Q: What does r2SCAN+rVV10 give for monoclinic Mn3O2(TeO3)2 in C2, No. 5?
A: The ΔEf is -1.6 eV per atom.

Task: estimate the DFT-HSE06 result for tetragonal Tl2Ba3O6 in I4/mmm, No. 139.
Answer: calculated electronic band gap 0.1 eV

Q: What does DFT-r2SCAN give for monoclinic LaNbO4(10-2) surface in P21/c, No. 14?
A: The E_surf is 0.9 J m⁻².

Q: What does DFT-r2SCAN give for rhombohedral Mo2B9P13 in R3m, No. 160?
A: The ΔEf is -0.4 eV per atom.

Task: estimate the DFT-r2SCAN result for rhombohedral CuZr8N8S5(0001) surface in R3m, No. 160.
Answer: E_surf 0.3 J m⁻²

Q: What does DFT-r2SCAN give for cubic Dy2Ru2O7 in Fd-3m, No. 227?
A: The ρ is 8.15 g/cm³ and the decomposition energy (negative if stable) is -18 meV/atom.

Task: estimate the DFT-PBEsol result for Mo5OsGaSi in P4mm.
Answer: ρ 10.89 g/cm³, decomposition energy (negative if stable) 210 meV/atom and DOS at EF 0.72 per eV per atom

Q: What does DFT-r2SCAN give for orthorhombic SrLaAlTiO6(011) surface in Pmmm, No. 47?
A: The E_surf is 1.4 J m⁻².

Q: What does DFT-r2SCAN give for tetragonal MgBe10C4N2 in P-4m2, No. 115?
A: The calculated electronic band gap is 2.0 eV.

Q: What does DFT-HSE06 give for GdHfO2N in Pnma?
A: The calculated minimum direct band gap is 3.44 eV.

Q: What does r2SCAN+rVV10 give for rhombohedral CsPdGa2 in R-3m, No. 166?
A: The modulus of rigidity (G) is 18 GPa and the Young's modulus of elasticity is 47 GPa.

Q: What does DFT-r2SCAN give for tetragonal Be2Si2C3 in I-4m2, No. 119?
A: The modulus of rigidity (G) is 216 GPa and the Young's modulus of elasticity is 488 GPa.

Q: What does DFT-r2SCAN give for the point defect He_i in tetragonal AlTaO4 in I-4m2, No. 119?
A: The interstitial helium binding energy is -1.20 eV, the excess volume of the cell with one added He atom over the pristine cell is 2.5 Å³ and the ΔM_tot of the cell on adding one He atom is 0.00 μB.

Task: estimate the DFT-r2SCAN result for orthorhombic BaLu2S4 in Pnma, No. 62.
Answer: calculated electronic band gap 2.0 eV

Task: estimate the DFT-HSE06 result for monoclinic TlCa5Ge9O24 in Cm, No. 8.
Answer: volume 12 Å3/atom

Task: estimate the r2SCAN+rVV10 result for monoclinic Bi2Se3(001) surface in C2/c, No. 15.
Answer: E_vac − E_VBM 6.0 eV

Task: estimate the DFT-HSE06 result for rhombohedral Mg25Al2O28 in R-3m, No. 166.
Answer: calculated electronic band gap 6.3 eV

Q: What does DFT-HSE06 give for monoclinic Gd2VO2Se2 in C2/m, No. 12?
A: The calculated minimum direct band gap is 2.42 eV and the calculated Eg (with SOC) is 2.39 eV.

Task: estimate the r2SCAN+rVV10 result for rhombohedral Sm6MoO12 in R-3, No. 148.
Answer: ΔEf -3.5 eV per atom

Task: estimate the DFT-r2SCAN result for tetragonal Mn2Co2Al(105) surface in I4/mmm, No. 139.
Answer: work function Φ 4.4 eV

Q: What does r2SCAN+rVV10 give for cubic Zn3Al2Ge3As8 in I-43m, No. 217?
A: The ΔEf is -0.3 eV per atom.

Task: estimate the r2SCANh result for orthorhombic Sr2WO5 in Pnma, No. 62.
Answer: ΔEf -2.9 eV per atom

Task: estimate the DFT-r2SCAN result for rhombohedral MgW6O12 in R-3, No. 148.
Answer: volume 12 Å3/atom

Q: What does DFT-r2SCAN give for monoclinic Ba2PdAs in P21/m, No. 11?
A: The maximum local magnetic moment is 0.03 μB, the magnetic polarization J is 0.03 T and the spin polarization ratio at the Fermi energy (absolute value) is 9 %.

Task: estimate the DFT-r2SCAN result for tetragonal YSn2O3Cl in P4/nmm, No. 129.
Answer: ρ 5.55 g/cm³, decomposition energy (negative if stable) 44 meV/atom and atomization energy per atom 5.16 eV per atom

Q: What does r2SCAN+rVV10 give for monoclinic KCaAgSnO4 in P21/c, No. 14?
A: The B0 is 101 GPa.

Task: estimate the DFT-r2SCAN result for ThNiAuGaAl in P4/nmm.
Answer: B0 126 GPa

Q: What does DFT-r2SCAN give for rhombohedral LaNdO3 in R3c, No. 161?
A: The volume is 17 Å3/atom.

Q: What does a learned potential, on a structure that the potential relaxed and DFT didn't give for monoclinic NaZr4O4 in P2/m, No. 10?
A: The volume after relaxation with a machine-learning interatomic potential instead of DFT is 16.41 Å3/atom, the E_f (MLIP energy and geometry, not DFT-relaxed) is -2.356 eV per atom and the MLIP energy above competing phases (MLIP-relaxed structure, no DFT relaxation) is 242 meV/atom.

Q: What does DFT-HSE06 give for tetragonal KTaSi2O7 in P4bm, No. 100?
A: The calculated minimum direct band gap is 5.77 eV and the calculated Eg (with SOC) is 5.65 eV.

Q: What does vdW-DF-cx give for cubic NaBa2TcO6 in Fm-3m, No. 225?
A: The volume is 14 Å3/atom.

Task: estimate the DFT-r2SCAN result for Ti4VN5 in C2/m.
Answer: magnetic moment 0.0 μ_B/atom